formula	symmetry	case	observed	functional	remark	result
monoclinic ordered In₀.₇₅Ga₀.₂₅P₀.₁₂₅As₀.₈₇₅	#6	Si(Ga) (next to 3 As and 1 P), 1/4 substitution	-	GGA-PBEsol	doubtful	ΔE_sub 1.01 eV
tantalum silicide (TaSi₂)	-	(0001)-cut slab, ~9 Å thick	-	GGA-PBE	-	lattice constant a 4.807 angstrom; b-axis lattice constant 8.326 angstrom; nearest-neighbor distance averaged over all atoms 2.602 angstrom; thickness between the outermost atoms 6.791 angstrom
trigonal rubidium platinum carbide (Rb₂PtC₂)	#164	-	-	DFT-LDA	-	theoretical band gap 1.04 eV
rhombohedral Sb₂S₃	#166	2D form, number of layers: 2	-	PBE+D3	-	energy of cleavage 0.39 J m⁻²
rhombohedral zirconium tungsten carbide (Zr₄WC₅)	#166	neutral W(Zr) (site 1 of 2), 30-atom supercell	-	GGA-PBEsol	-	mean outward relaxation of the nearest neighbours around the defect -0.090 angstrom; max. displacement of host atoms 0.140 angstrom
cubic NbV intermetallic	#221	-	-	LDA (VWN)	-	theoretical band gap 0.00 eV
Nb2WMoSe8	Pmm2	-	-	r2SCAN+rVV10	-	density of states within about 0.4 eV of the Fermi energy 0.486 states/eV per atom
titanium ruthenium oxide (TiRuO₄)	-	(010)-cut slab, film thickness ca. 13 Å, Miller indices {110} in the underlying tetragonal lattice, Se substitution at the outermost O positions	-	r²SCAN	doubtful	work function φ 5.26 eV
LiBiCl4	C2/m	-	-	DFT-LDA	-	ΔEf -1.47 eV per atom
black As	-	2D form, number of layers: 2	-	DFT-LDA	-	electron affinity (EA) 4.30 eV
orthorhombic iridium platinum silicide (IrPtSi₂)	#31	-	-	DFT-LDA	-	lattice constant a 3.534 angstrom; b-axis lattice constant 5.409 angstrom; lattice parameter c 6.003 angstrom; mass per unit volume 12.83 g/cm3; nearest-neighbor distance averaged over all atoms 2.395 angstrom; minimum distance between any two atoms 2.394 angstrom
trigonal ordered Sc₃Ga₀.₅Al₁.₅BN₆	#157	-	-	GGA-PBEsol	-	ΔEf -1.26 eV per atom
alpha-cristobalite SiO₂	-	(0 0 1) surface plane, t_film = 7.0 Å	SiO2 (amorphous): electron affinity 0.9 eV (300 K, approximate)	GGA-PBE	-	electron affinity (EA) 4.62 eV
β-H₂NiO₂	-	2D form, number of layers: 2	-	DFT-LDA	-	harmonic mean of the directional hole effective masses 1.141 m₀; maximum local spin moment 1.577 Bohr magnetons
orthorhombic Cs₃HF₂	#71	-	-	PBE0	-	theoretical maximum bandgap in the neighbourhood of the Fermi energy 5.117 eV; theoretical energy of the lowest unoccupied state relative to the highest occupied state 5.117 eV
hexagonal niobium iron germanide (NbFe₆Ge₆)	#191	(101̄1) surface plane, t_film = 3.8 Å	-	GGA-PBE	-	density of states within about 0.2 eV of the Fermi energy 0.858 states/eV per atom; DOS spin polarization near EF -9.85 %; maximum local spin moment 2.402 Bohr magnetons